DFT (r2SCAN) run on Ca(OH)2 (P21/c) finished: density = 2.59 g/cm³, energy above competing phases = 20 meV/atom, cohesive energy = 4.48 eV/atom; vs experimental value: Ca(OH)2 (P-3m1): cohesive energy 2097.9 kJ/mol (298 K, enthalpy of atomisation at 298.15 K); Ca(OH)2 (portlandite, P-3m1): density 2.241 g/cm³ (from X-ray cell)
DFT (r2SCAN) run on AuBe8Ge7As16 (I-4), (101) surface finished: surface energy = 0.9 J/m2
r2SCAN+U run on PbFe2(AsO4)2(OH)2 (Cc) finished: theoretical least direct gap = 2.40 eV, theoretical band gap with spin-orbit coupling = 2.38 eV
hybrid DFT (HSE06) run on MgCdBr4 (I-4) finished: volume = 38 Å³/atom
DFT (r2SCAN) run on Y2Mn5Co12 (R-3m) finished: volume = 13 Å³/atom
r2SCAN+rVV10 run on SrEu2Zn (P4/mmm) finished: largest atomic moment = 6.95 μB, magnetisation = 0.00 T, size of the spin polarisation at Fermi level = 0.00 %, lead of parallel spins over the best other order = -45 meV per magnetic atom
r2SCAN+rVV10 run on ZrW2O8(0001) (P-3m1) finished: ionization energy = 9.3 eV
r2SCAN+rVV10 run on LiFePO4 (Pnma) finished: density = 3.69 g/cm³, energy above competing phases = 5 meV/atom, cohesive energy = 5.32 eV/atom; vs experimental value: density 3.6 g/cm³ (olivine, theoretical (X-ray) density)
the RPA on parting layers (on PBEsol's orbitals, with r2SCAN+D4's spacing and relaxation) run on BiO(NO3) (Pcca) finished: exfoliation energy by the RPA = 15.6 meV/Å²
the study of adsorption in HSE06+D4 (starting from r2SCAN's structures) run on Li3NdP2(01-11) (P-3m1), slab: large finished: adsorption energy of CO by HSE06+D4 = -0.49 eV
DFT (r2SCAN) run on Ag3P2O7(101) (Imma) finished: surface energy = 0.4 J/m2
DFT (r2SCAN) run on Fe5Co6Si (Immm) finished: largest atomic moment = 3.14 μB, magnetisation = 2.18 T, size of the spin polarisation at Fermi level = 5 %, lead of parallel spins over the best other order = 157 meV per magnetic atom
the study of doping limits (r2SCAN+rVV10, against HSE06's band edges) run on HgIn4As4Se (R3m) finished: n-type doping limit below the conduction-band bottom = -0.65 eV, p-type doping limit above the valence-band top = 0.71 eV
RPBE run on Mn8Si(001) (Fmm2) (remark: relaxed again to a volume 10% smaller than its try's) finished: adsorption energy of O by RPBE = -1.409 eV
DFT (r2SCAN) run on V2C (P-3m1), dilute-limit Zn incorporation finished: heat of solution of Zn on V's site = 2.22 eV, heat of solution of Zn on V's site at saturation = 2.27 eV, change of volume by one atom of Zn on V's site = 1.7 Å³, binding energy of Zn on V's site with a vacancy = 1.41 eV
hybrid DFT (HSE06) run on KDyZnO3 (Cmcm) (remark: 4f levels left out) finished: theoretical least direct gap = 4.42 eV, theoretical band gap with spin-orbit coupling = 4.29 eV
DFT (r2SCAN) run on HfTa7Nb8C16 (P-1), (10-3) surface finished: surface energy = 1.7 J/m2
DFT (r2SCAN) run on Fe3Co4Ge2 (P-3m1), (0001) surface finished: surface energy = 2.1 J/m2
DFT (r2SCAN) run on Li2CuAl2 (R-3m) finished: shear modulus = 64 GPa, Young's modulus = 147 GPa
DFT (r2SCAN) run on Gd6Zn23(111) (Fm-3m) finished: surface energy = 1.2 J/m2
DFT (r2SCAN) run on Ni6CuAl(112) (P4/mmm) finished: adsorption energy of H by r2SCAN = -0.76 eV
r2SCAN+rVV10 run on MgHg2CdSe4(001) (I-42m) finished: surface energy = 0.3 J/m2
r2SCAN (on a learned potential's structures, which DFT didn't relax again where its forces were small, with any size correction from that potential's own relaxations) run on MgTa2O6 (P42/mnm) finished: migration barrier for O by vacancies in all three directions = 1.40 eV
DFT (r2SCAN) run on Zr2ZnN (Cmcm) finished: density = 6.97 g/cm³, energy above competing phases = 27 meV/atom, cohesive energy = 5.56 eV/atom, states at Fermi level = 0.48 per eV per atom